{"formula": "CoRhTiZn", "sg": "F-43m", "case": "(110) surface plane, slab thickness = 8.3 Å", "xc": "DFT (r2SCAN)", "density of states within about 0.2 eV of the Fermi level [states/eV per atom]": 0.591}
{"formula": "As2FeNb6", "sg": "P-62m", "xc": "DFT-PBEsol", "density of states within about 0.2 eV of the Fermi level [states/eV per atom]": 0.753, "shear modulus (Hill average) [GPa]": 86.59, "Young's modulus (Hill average) [GPa]": 227.7, "elastic constant C11 [GPa]": 329.9, "elastic constant C12 [GPa]": 155.7, "elastic constant C13 [GPa]": 144.1}